| Compound | Space group | Functional | Remark | Formation enthalpy [eV atom⁻¹] |
|---|---|---|---|---|
| ZnSc2GeO6 | R-3, #148 | LAK | doubtful: it includes the strain energy of another functional's geometry | -2.75 |